First-principles data

Ca2Zr3Ge4 [P41212] by r²SCAN -> mass per unit volume 5.53 g/cm3, atomisation energy per atom 4.89 eV per atom, electronic DOS g(E_F) 0.521 per eV per atom